Calculated properties

PBEsol predicts that Hg5SSeTe3 (Cm) has a shear modulus (Hill average) of 14.23 GPa, a Young's modulus (Hill average) of 38.67 GPa, a highest zone-centre vibration of the computed cell of 235.8 cm⁻¹, a Poisson's ratio (Hill average) of 0.359, a longitudinal speed of sound in a polycrystal of 2.851 km/s and a transverse speed of sound in a polycrystal of 1.338 km/s.

SevenNet-0 (machine-learned potential) predicts that LaAsO4 (lanthanum arsenate) (No. 141) has a volume of 15 Å³/atom.